First-principles data

compound & space group & system & theory & remark & result \\
\hline
Pb$_{2}$ZrTiO$_{6}$ & R3m & bismuth incorporated on the zirconium sublattice & DD-RSH-CAM & this charge state isn't settled & nearest-neighbour distance d$_{NN}$ of Bi (neighbour: O), charge +1 2.03 Å; off-center distance of the Bi dopant, charge state +1 0.11 Å; nearest-neighbour distance d$_{NN}$ of Bi (neighbour: O), charge -1 2.17 Å; off-center distance of the Bi dopant, charge state -1 0.09 Å \\
Si$_{2}$CN$_{4}$ & Aea2 & tungsten incorporated on the silicon sublattice & HSE06 & spin-orbit coupling matters here, and is left out; less sure for a partly filled d or f shell; the carriers may be the host's own; a charge may not be stable; the host's gap may be too narrow & E(0/1-) - E$_{VBM}$ 4.36 eV; E$_{CBM}$ - E(0/1-) 1.42 eV; E(1-/2-) - E$_{VBM}$ 4.74 eV; E$_{CBM}$ - E(1-/2-) 1.04 eV; E(2-/3-) - E$_{VBM}$ 5.11 eV; E$_{CBM}$ - E(2-/3-) 0.68 eV \\
α-cristobalite SiO2(101) with 4.9 single silanols per nm² & - & reaction O-H* + VCl4 → O-VCl3* + HCl (first ligand exchange), 1.63 nm² cell & HSE06-D3(BJ)//r²SCAN+rVV10 with a ωB97M-V cluster correction & not checked against measurements & adsorption energy before reaction, E(adsorbed) − E(separated) -0.75 eV; reaction energy ΔE, separated reactants → separated products -0.22 eV; reaction energy from separated reactants to adsorbed products, before desorption -0.48 eV; energy cost of desorbing the gaseous product from the surface 0.26 eV \\
protolytic elimination of HCl from Ti(NH$_{2}$)$_{3}$Cl + NH$_{3}$ to form Ti(NH$_{2}$)$_{4}$ in the gas phase & - & - & r²SCAN-D4//ωB97X-D3(BJ) & the same calculation in ωB97M-V missed its lab check on transition metals' reaction enthalpies & ΔH of reaction at 298 K 107.0 kJ mol⁻¹ \\
Zr on Ru's site in amorphous Ru70Ta30 & - & mean over sites & PBEsol on r²SCAN geometries & not checked against measurements; a learned potential made the glass; only 2 sites gave a value; sites were chosen for an easy hop of the host's atom & energy barrier for hopping into an adjacent Ru vacancy 0.17 eV \\
amorphous InGaZnO4 with 6.9 OH per nm² & - & band of the scissor of CH2 bonded to C and N (mixed with the antisymmetric deformation of CH3 bonded to C; 2 modes per cell) at the reacting site before the step O-H* + O-SiH2(NEt2)* → (O)2SiH2* + HNEt2 (earlier: SiH2(NEt2)2 binds at O-H and loses NEt2 as HNEt2), 1.2 nm² cell & rev-vdW-DF2 & not checked against measurements; one small patch, and a learned potential made the glass & integrated IR absorption intensity per cell, polarised along the surface normal 6.9 km/mol \\
Ge(100)(2×1) with 0.5 ML OH and 0.5 ML H paired on each dimer, with OH confined to one side of the row & - & Si atom (in SiH4, which has no bond to the surface; bonded to 4 H) of reacted Si2H6 (split into H3OSi (with OH from the slab, on Ge) and H4Si (with no bond to the surface)), coverage 0.78 per nm² & r²SCAN ΔSCF on r²SCAN+rVV10 geometries & not checked against measurements; other products may be lower & Si 2p3/2 core-level shift (CLS) from the line of Si with bonds to 3 H and to Si in gas-phase Si$_{2}$H$_{6}$ -1.18 eV; initial-state Si 2p3/2 binding energy shift with respect to Si bound to 3 H and another Si in gaseous Si$_{2}$H$_{6}$ -0.10 eV; core-hole screening contribution to the Si 2p3/2 binding energy shift with respect to Si bound to 3 H and another Si in gaseous Si$_{2}$H$_{6}$ -1.08 eV \\
(10$\bar{1}$0) face of beta-Si$_{3}$N$_{4}$ carrying 4.5 NH$_{2}$ and 4.5 NH groups per square nanometer & - & etch step (*N)2Si(OH)2 + H2O(g) → (*N)Si(OH)3 + *NH (H2O breaking the Si-N back bond, with a neighbouring group of the surface as the proton's relay; once the site has reacted with 1 H2O), 1.32 nm² cell & rev-vdW-DF2//r²SCAN+rVV10 & not checked against measurements & E$_{ads}$ = E(surface + reactant) − E(surface) − E(reactant) -0.63 eV; reaction energy from separated reactants to product -0.19 eV; ΔE$_{rxn}$ (separated reactants → product, best site found) -0.39 eV \\
HfZrO$_{4}$ & Pc & defect pair of fluorine incorporated on the oxygen sublattice and silicon incorporated on the hafnium sublattice, polar orthorhombic phase, Hf and Zr in alternate (001) planes, charge +1, at a 3-fold site of O, C1 symmetry & HSE06 at r²SCAN's lattice & - & average distance between the defect Si atom and 3 neighboring O atoms 1.626 Å; length of the defect's F-Hf bond 2.071 Å \\
interstitial O near the interface of Al2SiO5 on GaN(0001) & - & 3.1 Å into the amorphous Al2SiO5 from interface 2, the N face, (000-1), of GaN against Al2SiO5, bonded to 1 Al + 1 O at charge +1, bonded to 1 Al + 1 Si at charge -2 & r2SCAN & one site in one model; the defect moves or rebonds away from this site; the same calculation in HSE06 missed its lab check & effective electron correlation energy, U_eff, of the defect in charge state 0 1.73 eV \\
Mg$_{3}$CdTe$_{4}$ & P$\bar{4}$3m & erbium incorporated on the magnesium sublattice, an ordered alloy & r²SCAN+rVV10 & - & nearest-neighbour distance d$_{NN}$ of Er (neighbour: Te), charge -1 2.94 Å; off-center distance of the Er dopant, charge state -1 0.36 Å \\
clean Al(100) surface after uptake of 18.9 S atoms/nm² & - & reaction H2S(g) → S(surface) + H2(g), 1.27 nm² cell & rev-vdW-DF2//r²SCAN+rVV10 & r2SCAN+rVV10 missed its lab check; a rebuilt layer, which a real surface needn't reach & mean energy change of the reaction on going from zero to this coverage -1.84 eV \\